Simulation summary

[r2SCAN+rVV10] monoclinic ordered RuTe1.5Se0.5 in Pm, monoclinic: exfoliation energy = 24.5 meV/Å², exfoliation energy = 95 meV/atom, layer step in vacuum level = 0.44 eV
[r2SCAN+rVV10] hexagonal aluminum monoselenide in P63/mmc, hexagonal: exfoliation energy = 14.4 meV/Å², exfoliation energy = 44 meV/atom, layer ionisation energy = 6.07 eV, layer electron affinity = 3.78 eV
[r2SCAN+rVV10] trigonal CeHIBr in P-3m1, trigonal: exfoliation energy = 13.4 meV/Å², exfoliation energy = 49 meV/atom, layer thickness between outermost nuclei = 4.11 Å, layer strain when freed = 0.0 %, layer spacing in the crystal = 7.36 Å, shortest contact between layers = 3.87 Å
[r2SCAN+rVV10] orthorhombic C10H8N6Se2Zn in Cmce, orthorhombic: exfoliation energy = 18.1 meV/Å², exfoliation energy = 28 meV/atom, layer ionisation energy = 5.29 eV, layer electron affinity = 3.23 eV
[r2SCAN+rVV10] monoclinic AuBO3 in P21/c, monoclinic: exfoliation energy = 27.5 meV/Å², exfoliation energy = 88 meV/atom, exfoliation energy from a better stacking = 28.2 meV/Å²
[r2SCAN+rVV10] orthorhombic TiSe5 in Cmcm, orthorhombic: exfoliation energy = 17.6 meV/Å², exfoliation energy = 64 meV/atom, layer work function = 4.79 eV, layer thickness between outermost nuclei = 4.87 Å, layer spacing in the crystal = 6.73 Å
[r2SCAN+rVV10] monoclinic InSbS3 in C2/m, monoclinic: exfoliation energy = 16.5 meV/Å², exfoliation energy = 42 meV/atom, exfoliation energy from a better stacking = 16.7 meV/Å²
[r2SCAN+rVV10] triclinic Sb3SeS3 in P-1, triclinic: exfoliation energy = 19.5 meV/Å², exfoliation energy = 66 meV/atom, layer states at Fermi level = 0.11 per eV per atom, layer work function = 4.84 eV, layer thickness between outermost nuclei = 6.28 Å